When the (110) face of tetragonal AuIrHf₄ (P4/mmm) (film thickness 6.8 Å) is calculated with r2SCAN+D3(BJ), the density of electronic states g(E) within roughly 0.2 eV on either side of the Fermi level is 0.914 states/eV per atom.

When the (110) face of monoclinic Cu₄BaP₂ (C2/m) (film thickness 7.6 Å) is calculated with r2SCAN meta-GGA, the density of electronic states g(E) within roughly 0.2 eV on either side of the Fermi level is 0.277 states/eV per atom.

When the (101̄0) face of hexagonal Ga₂RhSr₆ (P6̄2m) (film thickness 15.3 Å) is calculated with r2SCAN meta-GGA, the density of electronic states g(E) within roughly 0.2 eV on either side of the Fermi level is 0.766 states/eV per atom.

We ran DFT (PBEsol) on the (101̄1) face of trigonal Ca₇Ba₂ (P3̄1m) (film thickness 10.1 Å) and found that its density of electronic states g(E) within roughly 0.2 eV on either side of the Fermi level is 1.552 states/eV per atom.

When a 2D slab of rhombohedral VZrHfS₆ (R3) (1-layer slab) is calculated with DFT-LDA, the density of electronic states g(E) within roughly 0.2 eV on either side of the Fermi level is 0.574 states/eV per atom, the electron spin polarization in an energy window around E_F is 98.82 % and the largest local magnetic moment (spin contribution) is 0.946 Bohr magnetons.

We ran DFT (PBEsol) on the (110) face of tetragonal Ga₂ZnY₃ (P4/mmm) (film thickness 5.0 Å) (remark: doubtful) and found that its density of electronic states g(E) within roughly 0.2 eV on either side of the Fermi level is 0.994 states/eV per atom.

When trigonal Rh₃Mn₂Ge (P3̄m1) is calculated with HSE06 hybrid DFT, the density of electronic states g(E) within roughly 0.2 eV on either side of the Fermi level is 0.163 states/eV per atom, the electron spin polarization in an energy window around E_F is 6.13 % and the largest local magnetic moment (spin contribution) is 4.175 Bohr magnetons.

When trigonal W₇V₂ (P3̄m1) is calculated with optB88-vdW, the density of electronic states g(E) within roughly 0.2 eV on either side of the Fermi level is 0.392 states/eV per atom.